Simulation summary

| formula | case | method | remark | avg. bond length (stretching bonds) [Å] |
|---|---|---|---|---|
| α-cristobalite SiO2(101) with 4.9 single silanols per nm² | band of the antisymmetric N-C stretch of CH3 bonded to N (the higher in wavenumber of 2 such; 2 modes per cell) at the reacting site after the step O-H* + HfCp(NMe2)3 → O-Hf(NMe2)3* + CpH, 1.6 nm² cell | DFT-PBEsol | the product may have lower forms | 1.446 |